Computed values

| formula | space group | theory | calculated direct gap Eg,dir [eV] |
|---|---|---|---|
| cesium magnesium zinc arsenide (CsMg2Zn2As3) | Pmmm | HSE | 1.430 |